PBEsol on HSE06 geometries gives cadmium incorporated on the silicon sublattice in 4H-SiC (P63mc) (4H polytype, charge +1, spin 3/2, on the hexagonal site of Si, about C3v symmetry, nucleus: C with 4 Si at 1.88 to 1.89 Å, 2.88 Å from the atom with the most spin, mean of 6 alike) an isotropic ¹³C hyperfine coupling a of 2.68 MHz, an axial ¹³C hyperfine coupling b (A∥ = a + 2b) of 2.14 MHz and a net spin on the atom (in its Voronoi cell) of 0.064 electrons. PBEsol on HSE06 geometries predicts that a substitutional nitrogen dopant neighboring a substitutional sulfur dopant in C (Fd-3m) (charge +2, spin 1/2, about C3v symmetry, nucleus: C with 4 C at 1.52 to 1.55 Å, 2.3 Å from the atom with the most spin, mean of 3 alike) has an isotropic ¹³C hyperfine coupling a of 8.02 MHz, an axial ¹³C hyperfine coupling b (A∥ = a + 2b) of 1.49 MHz and a net spin on the atom (in its Voronoi cell) of 0.011 electrons.